Computed values

Crystal, Symmetry, Case, measured, Method, Computed band gap [eV]
In3GaSe2S2, "P3m1, trigonal", -4.5% biaxial strain in the (0001) plane, -, HSE06@PBE, 1.9
CuZnPb2O6, "R3, rhombohedral", -, -, PW91, 0.0
YCd4PO4, P4/mmm, -, -, DFT-LDA, 0.0
H2TeO4, P212121, "-2.25% biaxial strain in the (001) plane, other dimensions held", -, PBE0@PBE, 4.3
TiO2(B), -, +0.75% uniaxial strain along [010], "TiO2 (TiO2 (B), C2/m): band gap = 3.0 eV (n-type)", vdW-DF-cx, 2.8
SnGe4Si, Imm2, -2% biaxial strain in the (001) plane, -, DFT (PBE), 0.0
PbSi7C8, P3m1, -, -, PBEsol+D3(BJ), 0.0
MgPt2, "Fd-3m, cubic", -, -, DFT (PBE), 0.0